crystal & system & method & remark & result \\
\hline
0.50 ML O/Mo(110) in the (2×1) phase (3-fold hollow sites) & reaction MoCl5 → MoCl4* + Cl* at a full inhibitor layer of butanethiol (bound by BuSH → C4H9S* + ½ H2; 5.0 per nm²), 1.82 nm² of surface per supercell & rev-vdW-DF2//r²SCAN+rVV10 & not checked against measurements; from a constrained structure, not a true saddle; the adsorbed precursor is ionized, so this holds only at about one per cell & activation barrier relative to the adsorbed state 2.68 eV \\
OH-covered m-HfO2(-111) (terminal hydroxyls: 2.3 nm⁻², bridging hydroxyls: 2.3 nm⁻²) & reaction O-H* + HfCl4 → O-HfCl3* + HCl at a full inhibitor layer of aniline (bound by aniline + OH* → C6H6N* + H2O; 4.6 per nm²), less one molecule per cell,, 1.31 nm² of surface per supercell & r²SCAN+rVV10 & - & net Bader charge of the reacting H atom at the TS 0.39 e; net Bader charge of the reacting Hf atom at the TS 2.54 e; net Bader charge of the reacting Cl atom at the TS -0.38 e \\
bare W(110) slab & reaction Hf(OtBu)4 → C16H35HfO4* + H* (by C-H scission; Hf(OtBu)4 = tetrakis(tert-butoxo)hafnium) at a full inhibitor layer of butanethiol (bound by BuSH → C4H9S* + ½ H2; 6.1 per nm²), less one molecule per cell,, surface cell area 1.48 nm², p = 10 Pa & transition-state theory on optB88-vdW//r²SCAN+rVV10 & not checked against measurements; assumes that the H is carried off; the reference layer relaxed to a lower form; with estimated vibrations & log10 of net reaction events per site per second at 150 °C, disregarding competing reactions -25.5; log10 of net reaction events per site per second at 250 °C, disregarding competing reactions -22.1; log10 of net reaction events per site per second at 350 °C, disregarding competing reactions -19.7 \\
bare Ir(111) versus amorphous SiO2 with 4.1 OH per nm² & initial uptake of (cyclopentadienyl)tris(dimethylamido)hafnium with no inhibitor, precursor at 10 Pa & transition-state theory on optB88-vdW//r²SCAN+rVV10 (no better than guessing on published processes) & r2SCAN+rVV10 missed its lab check on sticking probabilities; first steps on ideal surfaces, not a film's selectivity; one patch of a glass that a learned potential made; the slab has a lower form; this approach missed its lab check on selectivity; uptake on Ir(111) may be too high & log10 of the Ir(111)/SiO2 uptake rate ratio at 150 °C 0.0; log10 of the Ir(111)/SiO2 uptake rate ratio at 250 °C 0.0; log10 of the Ir(111)/SiO2 uptake rate ratio at 350 °C 0.0 \\
bare Ru(10-10) slab & MoO2Cl2 adsorbed on a full inhibitor layer of (dimethylamino)trimethylsilane (bound by SiMe3(NMe2) → SiC5H14N* + ½ H2; 2.2 per nm²), 0.92 nm² of surface per supercell & r²SCAN+rVV10 & not checked against measurements; r2SCAN+rVV10's magnetism here may be an artefact & molecular adsorption energy (negative if bound) -3.83 eV \\
amorphous SiO2 with a surface F density of 4.1 nm⁻² & MoOCl4 adsorbed, 1.45 nm² of surface per supercell & optB88-vdW//r²SCAN+rVV10 & not checked against measurements; one patch of a glass that a learned potential made; the slab has a lower form & molecular adsorption energy (negative if bound) -0.86 eV \\
TiN(111) surface with 1 ML of F at the lattice positions of the next N layer & reaction Ru(dmbd)(CO)3 → Ru(dmbd)(CO)2* + CO (Ru(dmbd)(CO)3 = tricarbonyl(2,3-dimethylbutadiene)ruthenium), surface cell area 0.93 nm², p = 10 Pa & transition-state theory on rev-vdW-DF2//r²SCAN+rVV10 & this method missed its lab check on sticking probabilities; a higher saddle may lie on the way; an upper limit & Arrhenius Ea of the reaction from the adsorbed state at 250 °C 1.73 eV; log10 of the first-order rate constant for reaction of the adsorbed species, in s⁻¹, at 250 °C -3.0; log10 of the reaction probability per surface collision at 250 °C -17.4 \\
Si(100)-(2×1), with one H on each dimer atom, carrying the product of Mo(MeCp)(CO)2(NO) → Mo(MeCp)(CO)(NO)* + CO & reaction MoH(MeCp)(CO)(NO)* + H2 → MoH2(CO)(NO)* + MeCpH, 1.18 nm² cell, gas at 10 Pa & transition-state theory on ωB97M-V//r²SCAN+rVV10 & not checked against measurements; a lower path may exist; other bonds change too & log kb (base 10, backward reaction, s⁻¹) at 250 °C 12.1 \\